Calculated properties

Task: estimate the transition-state theory on r2SCAN+rVV10 result for the reaction [C2H3O2]* + Ru(acac)3 → acac* + [C2H3O2]Ru(acac)2 (Ru(acac)3 = tris(acetylacetonato)ruthenium) at a full inhibitor layer of acetic acid (bound by AcOH + OH* → C2H3O2* + H2O; 0.7 per nm²) on methylated amorphous SiO$_{2}$ with 2.8 × 10¹⁴ Si-CH$_{3}$/cm² and 1.4 × 10¹⁴ OH/cm² (SiOCH model) (1.45 nm² surface unit cell, gas-phase pressure of 10 Pa) (remark: not checked against measurements; a higher saddle may lie on the way; an unconfirmed saddle; crowded by its periodic images; one patch of a glass that a learned potential made; the slab may have a lower form; with estimated vibrations).
Answer: log10 of the prefactor of the reaction from the adsorbed state in s⁻¹ (250 °C) 10.5 and log10 of the rate constant of the reaction from the adsorbed state in s⁻¹ (250 °C) -12.9

Task: estimate the transition-state theory on r2SCAN+rVV10 result for the reaction [C2F3O2]* + Hf(NMe2)4 → NMe2* + [C2F3O2]Hf(NMe2)3* (Hf(NMe2)4 = tetrakis(dimethylamido)hafnium) at a full inhibitor layer of CF3COOH (bound by CF3COOH → C2O2F3* + ½ H2; 6.3 per nm²) on bare Ru(0001) (1.57 nm² cell, gas at 10 Pa) (remark: not checked against measurements; from a constrained structure, not a true saddle; its electronic state is in doubt; the adsorbed precursor is ionized, so this holds only at about one per cell; with estimated vibrations).
Answer: log10 of the prefactor of the reaction from the adsorbed state in s⁻¹ (250 °C) 8.6 and log10 of the rate constant of the reaction from the adsorbed state in s⁻¹ (250 °C) -45.2